Computed values

| Crystal | Space group | System | Method | Remark | Lattice thermal conductivity (LTC) at T = 200 K [W/m·K] | Lattice thermal conductivity (LTC) at T = 400 K [W/m·K] | Lattice thermal conductivity (LTC) at T = 600 K [W/m·K] |
|---|---|---|---|---|---|---|---|
| diamond cubic Si | Fd-3m | Rh on Si's site, charge +1, no free-carrier scattering, 1e20 defects/cm³ | PBEsol (partly with r2SCAN force constants) + T-matrix and Boltzmann transport | the same calculation in r2SCAN missed its lab check on dopants that give free carriers; from a small supercell, whose images affect the defect strongly | 91.5 | 50.3 | 35.3 |